AlC2Zr3 MAX phase (space group P63/mmc), neutral Al vacancy defect (VAl), Al-rich by r²SCAN → unrelaxed E_form 2.63 eV, change in net magnetic moment 0.0 Bohr magnetons
barium strontium silicide (BaSrSi) (space group Pnma), neutral Sr vacancy defect (VSr), Sr-rich by r²SCAN → unrelaxed E_form 2.70 eV
vanadium boride (V3B4) (space group Immm), neutral vanadium vacancy defect (Va_V), 2a site (0, 0, 0), V-rich conditions by r²SCAN → unrelaxed E_form 3.67 eV, change in net magnetic moment 0.0 Bohr magnetons
yttrium carbide (Y4C5) (space group Pbam), neutral Y vacancy defect (VY), 4g site at (0.11, 0.2, 0), under Y-rich conditions by r²SCAN → unrelaxed E_form 4.70 eV
La4MgIr intermetallic (space group F-43m), neutral La vacancy defect (VLa), Wyckoff position 24f (0.31, 0, 0), in the La-rich limit by r²SCAN → unrelaxed E_form 1.79 eV, change in net magnetic moment 0.0 Bohr magnetons
B-tantala, neutral Ta vacancy defect (VTa), Ta-rich by r²SCAN → unrelaxed E_form 20.10 eV, change in net magnetic moment 1 Bohr magnetons
SrMg2Pt intermetallic (space group Cmcm), neutral Pt vacancy defect (VPt), Pt-rich by r²SCAN → unrelaxed E_form 2.89 eV, change in net magnetic moment 0.0 Bohr magnetons
purple plague (AuAl2) (space group Fm-3m), neutral Au vacancy, Au-rich by r²SCAN → unrelaxed E_form 3.24 eV
luzonite-type In0.25Ga0.75As, neutral Ga vacancy defect (VGa), Ga-rich by r2SCAN+rVV10 → unrelaxed E_form 3.92 eV, change in net magnetic moment 1.1 Bohr magnetons
shandite-type In2Ni3Se2, neutral In vacancy defect (VIn), 3a site (0, 0, 0), In-rich conditions by r²SCAN → unrelaxed E_form 1.71 eV
Ti5Mn4Au intermetallic (space group P4/mmm), neutral Mn vacancy defect (VMn), 2h site at (0.5, 0.5, 0.29), Mn-rich conditions by r²SCAN → unrelaxed E_form 1.48 eV, change in net magnetic moment 0.3 Bohr magnetons
h-yttrium indium oxide, neutral Y vacancy defect (VY), 2a site (0, 0, 0), Y-rich conditions by r²SCAN → unrelaxed E_form 16.13 eV, change in net magnetic moment 1 Bohr magnetons